{"formula": "rhombohedral LAO", "sg": "R-3c", "case": "Pb_Al, 12.5% Pb doping", "xc": "r2SCAN", "lattice constant a [Å]": 5.499, "lattice constant c [Å]": 13.32, "mean distance from the doped site to its 6 nearest neighbours [Å]": 2.205, "change in volume per atom [%]": 6.574}
{"formula": "Ga4Al2P3As3", "sg": "P-4m2", "case": "Sn_Ga (site 1 of 2), substituted fraction x = 1/16", "xc": "MACE-MPA-0 (machine-learned potential)", "substitution energy [eV]": 0.86}